Compound  Case  Functional  Remark  log10 θeq of the intact molecule at 250 °C, neglecting reactions
OH-terminated amorphous TiO2 (4.1 OH nm⁻²)  tricarbonyl(trimethylenemethane)ruthenium adsorbed on a full inhibitor layer of 3-hexyne (bound by hexyne + H* → C6H11*; 2.7 per nm²), less one molecule per cell,, 1.46 nm² cell, gas at 10 Pa  transition-state theory on rev-vdW-DF2//r²SCAN+rVV10  not checked against measurements; one patch of a glass that a learned potential made; with estimated vibrations  -8.9
Cu2O(100) slab with 5.6 bridge-bonded OH per nm² (native Cu oxide model)  butanethiol adsorbed, 1.43 nm² cell, gas at 10 Pa  transition-state theory on r²SCAN+rVV10  not checked against measurements  -6.4
bare Mo(110)  bis(diethylamino)silane adsorbed on a full inhibitor layer of aniline (bound by aniline → C6H6N* + ½ H2; 2.6 per nm²), less one molecule per cell,, 1.54 nm² cell, gas at 10 Pa  transition-state theory on optB88-vdW//r²SCAN+rVV10  not checked against measurements; with estimated vibrations  0.0
bare tungsten(110)  1,2-ethanedithiol adsorbed, 1.13 nm² cell, gas at 10 Pa  transition-state theory on rev-vdW-DF2//r²SCAN+rVV10  this method missed its lab check on desorption  0.0
amorphous Si3N4 with surface densities of 4.3 NH2 and 4.3 NH per nm²  HfCl4 adsorbed on a full inhibitor layer of benzenethiol (bound by PhSH + NH2* → C6H5S* + NH3; 3.4 per nm²), less one molecule per cell,, 1.16 nm² cell, gas at 10 Pa  transition-state theory on r²SCAN+rVV10  not checked against measurements; one patch of a glass that a learned potential made; the slab has a lower form; with estimated vibrations  -1.6
dehydrated amorphous SiO2 with 1.4 free OH groups per nm² and strained, exposed Si atoms  (dimethylamino)trimethylsilane adsorbed, 1.45 nm² cell, gas at 10 Pa  transition-state theory on rev-vdW-DF2//r²SCAN+rVV10  not checked against measurements; one patch of a glass that a learned potential made; the slab has a lower form  -0.7
bare ruthenium(0001)  tetrakis(dimethylamido)hafnium adsorbed on a full inhibitor layer of 1,3-dimethylimidazol-2-ylidene (bound by IMe → C5H7N2* + ½ H2; 3.8 per nm²), less one molecule per cell,, 1.57 nm² cell, gas at 10 Pa  transition-state theory on r²SCAN+rVV10  not checked against measurements; with estimated vibrations  -5.7
amorphous HfO2 with 6.7 OH per nm²  pentanenitrile adsorbed, 1.19 nm² cell, gas at 10 Pa  transition-state theory on HSE06-D3(BJ)//r²SCAN+rVV10  not checked against measurements; one patch of a glass that a learned potential made  -2.6
amorphous Al2O3 with 7.2 OH per nm²  Mo(CO)6 adsorbed on a full inhibitor layer of 1,2,4-triazole (bound by triazole + OH* → C2H2N3* + H2O; 2.7 per nm²), less one molecule per cell,, 1.11 nm² cell, gas at 10 Pa  transition-state theory on r²SCAN+rVV10  not checked against measurements; one patch of a glass that a learned potential made; the slab has a lower form; with estimated vibrations  -7.1
AlN(0001) with 3/4 ML NH2 and 1/4 ML NH3 on the top-layer Al atoms  MoOCl4 adsorbed, 1.00 nm² cell, gas at 10 Pa  transition-state theory on rev-vdW-DF2//r²SCAN+rVV10  not checked against measurements; an electron probably moves on adsorption; the adsorbed molecule is an ion; the polar slab has an unscreened field  -6.3
bare copper(111)  isopropoxodimethylaluminium adsorbed on a full inhibitor layer of acetylacetone (enol) (bound by Hacac → C5H7O2* + ½ H2; 2.7 per nm²), less one molecule per cell,, 1.48 nm² cell, gas at 10 Pa  transition-state theory on rev-vdW-DF2//r²SCAN+rVV10  not checked against measurements; with estimated vibrations  -0.3
TiN(100) (clean surface)  (2,4-dimethylpentadienyl)(ethylcyclopentadienyl)ruthenium adsorbed on a full inhibitor layer of acetylacetone (enol) (bound by Hacac → C5H7O2* + ½ H2; 3.4 per nm²), 1.78 nm² cell, gas at 10 Pa  transition-state theory on rev-vdW-DF2//r²SCAN+rVV10  not checked against measurements; its electronic state is in doubt; with estimated vibrations  -10.9
amorphous Ta2O5 (4.7 OH per nm²) with Ru(tmm)(CO)3 chemisorbed as O-Ru(CO)3(tmm·H)* via H transfer from O-H* to the tmm ligand  H2 adsorbed, 1.27 nm² cell, gas at 10 Pa  transition-state theory on r²SCAN+rVV10  not checked against measurements; one patch of a glass that a learned potential made; the slab has a lower form  -5.3